Calculated properties

| Compound | Symmetry | Case | Method | Seebeck coefficient at 600 K (doping 1e+18 per cm³) [μV/K] | Seebeck coefficient at 600 K (doping 1e+19 per cm³) [μV/K] | Seebeck coefficient at 600 K (doping 1e+20 per cm³) [μV/K] | Seebeck coefficient at 600 K (doping 1e+21 per cm³) [μV/K] |
|---|---|---|---|---|---|---|---|
| Ba4PtO6 | R-3c | holes | HSE06 + spin-orbit coupling | 690 | 492 | 297 | 120 |
| ScTaIr₂Sb₂ | Pmn2₁ | valence-band holes | HSE06 + spin-orbit coupling | 565 | 367 | 177 | 57 |
| Sr₂AgO₂F | R3̄m | free carriers (electrons) | HSE06 + spin-orbit coupling | -556 | -359 | -175 | -66 |
| BaAl₂(P₂O₇)₂ | P1̄ | free carriers (electrons) | r²SCAN + spin-orbit coupling | -529 | -332 | -151 | -31 |